| Formula | Symmetry | System | Method | Remark | Result |
|---|---|---|---|---|---|
| monoclinic Ga<sub>2</sub>O<sub>3</sub> | - | substitutional lithium impurity at the gallium site (LiGa), on the Ga site with 6 O neighbours at a mean 2.00 Å, net spin 1 μB at charge -1 and 0 μB at charge -2, in a metastable form at charge -1 | HISS | this method missed its lab check | (−1/−2) double acceptor level above the valence band 1.94 eV; (−1/−2) double acceptor level below the conduction band 3.45 eV |
| TiN | Fm-3m, No. 225 | diffusion of interstitial boron | r2SCAN+rVV10 + harmonic transition-state theory on rescaled r2SCAN geometries and vibrations | not checked against measurements; most of the impurity would be trapped at vacancies, so a measured diffusivity would be lower | log10 of the diffusion coefficient in m²/s at 100 °C -21.0; log10 of the diffusion coefficient in m²/s at 400 °C -14.7; log10 of the diffusion coefficient in m²/s at 800 °C -11.8; diffusion activation energy Q (from the slope of the Arrhenius plot at 400 °C) 1.05 eV; log₁₀[D₀/(m² s⁻¹)] at 400 °C -6.9 |
| zinc-blende Si<sub>0.5</sub>Ge<sub>0.5</sub> | - | native silicon interstitial (Si<sub>i</sub>), an ordered alloy, in its lowest form at each charge | DD-r2SCAN | not checked against measurements | one third of the trace of the isotropic elastic dipole tensor, Tr(P)/3, in the +2 charge state with the Fermi energy at the valence-band edge (positive if the defect expands the lattice) 8.7 eV |
| Ni<sub>3</sub>Si | Pm-3m, No. 221 | V_Si–O complex | RPBE on rescaled r2SCAN geometries | not checked against measurements | log10 of the vacancy-to-host-atom ratio at which half of the oxygen is trapped at 100 °C -18.6; log10 of the vacancy-to-host-atom ratio at which half of the oxygen is trapped at 400 °C -10.8; log10 of the vacancy-to-host-atom ratio at which half of the oxygen is trapped at 800 °C -7.2 |
| the gas-phase dissociation SnCl2(AsH3)⁻ (in loosely held pieces) → SnCl2⁻ + AsH3 | - | - | ωB97M-V//ωB97X-D3(BJ) | not checked against measurements | fragmentation energy at 0 K 0.15 eV |
| one calcium atom on an unsupported, defect-free monolayer of 1T-PtSe<sub>2</sub> | - | - | rev-vdW-DF2 on r2SCAN+rVV10 geometries | the same calculation in r2SCAN+rVV10 missed its lab check; may not be converged | E<sub>TS</sub> − E<sub>free</sub> atom for penetration through the sheet -0.42 eV |
| gas-phase dissociative ionization e⁻ + ScCl3(SMe2) → ScCl3 + Me2S⁺ + 2 e⁻ | - | - | ωB97M-V//ωB97X-D3(BJ) | not checked against measurements | thermochemical onset at 0 K 9.90 eV |
| Ge | - | substitutional nitrogen impurity (NGe), net spin 1 μB at charge 0 and 0 μB at charge -1, in a metastable form at charge 0 | DFT-HSE06 | from an extrapolated curve; such barriers missed their lab check, and real ones can be far lower | classical hole-capture energy barrier from the crossing of the configuration-coordinate curves, initial charge -1 0.00 eV; non-radiative hole-capture barrier by Marcus theory, starting from charge state -1 0.00 eV |
| the reaction CCHCHCHC* → CHCHC* + CHC* on Al-terminated Al3Ta(110) | - | - | optB88-vdW//rev-vdW-DF2 | not checked against measurements | reaction energy E<sub>rxn</sub>, non-interacting separate adsorbates 0.49 eV |
| loss of one H atom from adsorbed C<sub>2</sub>H<sub>6</sub> to the Ir(111) surface, leaving C<sub>2</sub>H<sub>5</sub>* and H* | - | - | harmonic transition-state theory on RPBE//rev-vdW-DF2 | - | log10 of the reverse rate constant in s⁻¹ at 300 °C, per site at unit coverages 7.5; log₁₀ of the surface reaction probability per collision from the gas phase at 300 °C -10.8 |
| wurtzite GaN with In on 16.7% of the cation sites | - | (0001) film at +1% biaxial strain, one quasi-random Ga40In8N48 cell, single domain | DFT (LDA) | not checked against measurements | elastic modulus C11 319 GPa; elastic modulus C12 119 GPa; elastic modulus C13 97 GPa; elastic modulus C33 348 GPa; elastic modulus C44 87 GPa |
| homogeneous gas reaction in which SiF<sub>4</sub> and Al(CH<sub>3</sub>)<sub>3</sub> swap ligands to yield SiF<sub>3</sub>CH<sub>3</sub> and Al(CH<sub>3</sub>)<sub>2</sub>F | - | - | transition-state theory with Eckart tunneling on r2SCAN-D4//ωB97X-D3(BJ) | not checked against measurements | log10 k<sub>HPL</sub> at 100 °C (k in cm³/molecule/s) -17.6; log10 k<sub>HPL</sub> at 200 °C (k in cm³/molecule/s) -16.9; log10 k<sub>HPL</sub> at 300 °C (k in cm³/molecule/s) -16.4; log10 k<sub>HPL</sub> at 400 °C (k in cm³/molecule/s) -16.0 |